Simulation summary

gas-phase reaction CoBr2 + SiH4 → CoHBr + SiH3Br / transition-state theory on CCSD(T)//PBE0-D3(BJ) (remark: not checked against measurements; the saddle lies below the separated products; oxidative addition wasn't searched) / log10 of the rate per molecule in s⁻¹ under 100 Pa of the co-reactant (200 °C) -4.6 / log10 of the rate per molecule in s⁻¹ under 100 Pa of the co-reactant (300 °C) -3.1 / log10 of the rate per molecule in s⁻¹ under 100 Pa of the co-reactant (400 °C) -2.0
Al(C₂H₅)₃Cl* + NiCl* → Al(C₂H₅)₂Cl* + Ni(C₂H₅)Cl* on NiAl(110) (Al/Ni termination) / RPBE//rev-vdW-DF2 (remark: this method puts whole depositions too far uphill) / reaction energy (each species adsorbed separately) -0.84 eV
rock-salt Al₀.₇₅Sc₀.₂₅N with 6.25% Ge substitution and 2.08% compensating cation vacancies (both per cation site), no applied stress, one SQS realization with cell contents Al₃₂Sc₁₂Ge₃N₄₈ / r²SCAN+rVV10 (remark: this method missed its lab check) / energy relative to the wurtzite phase 178.0 meV per formula unit
amorphous In2O3, O atom (bonded to 4 In at 2.15 to 2.19 Å), defect-free, quenched sample 1 / HSE06 on r²SCAN geometries (remark: such values missed their lab check; a learned potential made the glass) / quadrupole coupling C_Q of ¹⁷O 2.38 MHz
2H-MoS₂ [P6₃/mmc, No. 194], Ca_Mo center / DD-RSH-CAM (remark: a further charge may be stable; the carriers may be the host's own) / lowest stable charge -2 e
gas-phase reaction HCOOH → H2O + CO / r²SCAN+rVV10//PBE0-D3(BJ) (remark: not checked against measurements) / reaction enthalpy at 298 K 67.1 kJ/mol
aqueous cleavage of the Ge-Ge bond of GeH3-GeH3 (a cluster model of germanium) by water, +3 explicit H2O, pure H2O, direct, no adduct, not the lowest path found / PBE0-D3(BJ)/SMD//B3LYP-D4 (remark: this method missed its lab check; ωB97M-V's barriers for Ge and SiGe are far above those from measured etch rates) / Gibbs energy barrier at 25 °C (largest rise from the reactants or any minimum reached first) 163.2 kJ/mol
Ga₂O₃ in the amorphous phase, Ga atom (bonded to 4 O; 3.73 Å from the defect) at an O vacancy holding two H (charge 0; as two H on metals; the missing O was bonded to 3 Ga; nearest metals Ga at 1.8 Å, Ga at 1.8 Å, Ga at 2.5 Å, Ga at 3.1 Å and Ga at 3.5 Å) / LAK on r²SCAN geometries (remark: such values missed their lab check; a learned potential made the glass) / quadrupole coupling C_Q of ⁷¹Ga 31.8 MHz